DFT results

crystal	symmetry	theory	bulk modulus B [GPa]	observed
HgCd4S5	I-4	r²SCAN+rVV10	63	-
monoclinic Sc6Se5	C2/m	r2SCAN meta-GGA	78	-
hexagonal Sc2Os3Ir	P6_3/mmc	r2SCAN meta-GGA	246	-
orthorhombic La3Ni4Si4	Immm	r2SCAN meta-GGA	109	-
monoclinic KLiBeO2	C2/c	r2SCAN meta-GGA	87	-
monoclinic Sc5SbTe5	C2/m	r2SCAN meta-GGA	56	-
monoclinic Ba4Si3Br2	P2_1/m	r²SCAN+rVV10	26	-
CrIn4	Im-3m	r2SCAN meta-GGA	51	-
monoclinic ZrVO4	P2/c	r²SCAN+U	235	-
MgCN2	I-42d	r2SCAN meta-GGA	61	-
tetragonal TiMoN2	P4/mmm	r2SCAN meta-GGA	288	-
tetragonal FeGa4Al	I4/mcm	r2SCAN meta-GGA	88	-
tetragonal BaLa2Fe2O7	I4/mmm	r2SCAN meta-GGA	159	-
Mn3(AsO4)2	P21/c	r²SCAN+U	76	-
monoclinic VAs2 (vanadium diarsenide)	C2/m	r2SCAN meta-GGA	130	-
La2Mn3Cu9As7	P-6	r2SCAN meta-GGA	101	-
trigonal Mn3Se2S4	P3m1	r2SCAN meta-GGA	25	-
monoclinic Nb2Se3	P2_1/m	DFT (PBEsol)	89	-
Cu2MnSiSe4	Pmn21	r2SCAN meta-GGA	67	-
NaCl (sodium chloride)	-	r2SCAN meta-GGA	28	bulk modulus = 24 GPa (rock salt)
tetragonal AgFe2GaTe4	I-42m	r²SCAN+rVV10	49	-
AgMg2AlSe4	I-42m	r²SCAN+rVV10	55	-
hexagonal GdHg3	P6_3/mmc	r2SCAN meta-GGA	67	-
monoclinic K2B2S7	C2/c	r2SCAN meta-GGA	20	-
tetragonal La2Ni4AlSi3	P-4m2	r2SCAN meta-GGA	125	-
MgHgSi2P4	I-4	r2SCAN meta-GGA	82	-
trigonal LiSbTeO6	P-31c	r2SCAN meta-GGA	73	-
hexagonal Li8TiO6	P6_3cm	r2SCAN meta-GGA	79	-
CsLiSO3·2H2O	Cm	r2SCAN meta-GGA	27	-
hexagonal LuAgGe	P-62m	r2SCAN meta-GGA	98	-
rhombohedral MgAl10O16	R3m	r2SCAN meta-GGA	208	-
orthorhombic CdP2 (cadmium diphosphide)	Pna2_1	r2SCAN meta-GGA	62	-